At the DFT (PBEsol) level, the (11-20) surface of Sr2CN2F2 in P-3m1 (6.0 Å film) shows a valence band maximum below the vacuum level of 3.87 eV. At the hybrid DFT (HSE06) level, the (1 0 0) surface of monoclinic Rb₂AgCl₇ in C2/m, no. 12 (10.0 Å slab) shows a valence band maximum below the vacuum level of 6.84 eV. At the DFT (r2SCAN) level, the (1 1 0) surface of tetragonal magnesium sulphate in I4₁/amd, no. 141 (11.6 Å slab) shows a valence band maximum below the vacuum level of 8.32 eV. At the DFT (r2SCAN) level, the (112̄0) surface of trigonal Na₂SrO₂ in P3̄m1, no. 164 (5.6 Å slab) shows a valence band maximum below the vacuum level of 3.55 eV.